First-principles data

crystal	symmetry	case	method	remark	change in the rigid work of separation per Zn atom (from the pure crystal's) [eV]	peak traction (in rigid separation, estimated at r2SCAN's peak opening) [GPa]	relative change in the peak traction (from the pure crystal's, estimated at r2SCAN's peak opening) [%]
Cu	Fm-3m	cleavage through a sheet of Zn on Cu sites in the (100) plane, 3.92 Zn per nm² or 1 per 4 primitive cells of the plane, neutral cell, cut between atomic planes 1.79 Å apart	r²SCAN+rVV10 on r²SCAN geometries	not checked against measurements	-0.29	24.0	-4.9